ordered Y6Si0.5Ge0.5Te3Se2 in #12; DFT-r2SCAN; density: 5.774 g/cm³; average nearest-neighbor distance ⟨dNN⟩: 2.895 Å; lattice constant a: 14.32 Å; length of lattice vector b: 12.60 Å; lattice parameter c: 7.278 Å; β (conventional cell): 99.77 deg
Al2GaIn3Te6 in #8; HSE06+D3; density: 5.050 g/cm³; average nearest-neighbor distance ⟨dNN⟩: 2.662 Å; lattice constant a: 18.29 Å; length of lattice vector b: 4.195 Å; lattice parameter c: 10.98 Å; β (conventional cell): 105.6 deg
Ag2V3TiZr6 in #107; DFT-PBEsol (remark: doubtful); density: 7.172 g/cm³; average nearest-neighbor distance ⟨dNN⟩: 2.861 Å; lattice constant a: 4.572 Å; lattice parameter c: 21.35 Å; average distance from Ti to its 12 nearest neighbors: 3.000 Å; average distance from V to its 12 nearest neighbors: 2.972 Å
ordered ScTe2.5S0.5 in #8; r²SCAN+D3(BJ); density: 5.878 g/cm³; average nearest-neighbor distance ⟨dNN⟩: 2.833 Å; lattice constant a: 8.499 Å; length of lattice vector b: 8.251 Å; lattice parameter c: 12.41 Å; β (conventional cell): 99.21 deg
Pb2SrTeSe2 in #44; DFT-PBEsol; density: 7.077 g/cm³; average nearest-neighbor distance ⟨dNN⟩: 3.082 Å; lattice constant a: 4.429 Å; length of lattice vector b: 6.267 Å; lattice parameter c: 13.32 Å; average distance from Te to its 6 nearest neighbors: 3.206 Å
AgLi4Lu in #191; DFT-r2SCAN; density: 4.462 g/cm³; average nearest-neighbor distance ⟨dNN⟩: 2.592 Å; lattice constant a: 4.843 Å; lattice parameter c: 5.689 Å; average distance from Ag to its 12 nearest neighbors: 3.021 Å; average distance from Li to its 12 nearest neighbors: 3.055 Å
Ba6Sc3AlO12 in Amm2; DFT-r2SCAN; density: 5.462 g/cm³; average nearest-neighbor distance ⟨dNN⟩: 2.172 Å; lattice constant a: 5.770 Å; length of lattice vector b: 5.771 Å; lattice parameter c: 21.51 Å; average distance from Al to its 5 nearest neighbors: 1.938 Å
ordered Sn0.5Si0.5BiTe3 in #157; r²SCAN+rVV10; density: 6.321 g/cm³; average nearest-neighbor distance ⟨dNN⟩: 2.723 Å; lattice constant a: 7.411 Å; lattice parameter c: 7.349 Å; average distance from Sn to its 4 nearest neighbors: 2.712 Å; average distance from Si to its 4 nearest neighbors: 2.524 Å
Bi3Sb5O14 in P1; DFT-r2SCAN; density: 7.171 g/cm³; average nearest-neighbor distance ⟨dNN⟩: 2.017 Å; lattice constant a: 6.587 Å; length of lattice vector b: 7.439 Å; lattice parameter c: 7.576 Å; average distance from Bi to its 3 nearest neighbors: 2.182 Å
ordered RhAsTe0.25Se0.75 in #146; DFT-HSE06; density: 8.295 g/cm³; average nearest-neighbor distance ⟨dNN⟩: 2.451 Å; lattice constant a: 8.511 Å; lattice parameter c: 10.30 Å; average distance from Te to its 4 nearest neighbors: 2.556 Å; average distance from Se to its 4 nearest neighbors: 2.502 Å
Ag5NiIr in #8; DFT-r2SCAN; density: 11.90 g/cm³; average nearest-neighbor distance ⟨dNN⟩: 2.721 Å; lattice constant a: 9.500 Å; length of lattice vector b: 2.737 Å; lattice parameter c: 8.513 Å; β (conventional cell): 95.11 deg
ordered ZrSe0.5Te0.75S0.75 in #8; r²SCAN+D3(BJ); density: 5.069 g/cm³; average nearest-neighbor distance ⟨dNN⟩: 2.654 Å; lattice constant a: 13.04 Å; length of lattice vector b: 7.625 Å; lattice parameter c: 9.208 Å; β (conventional cell): 134.2 deg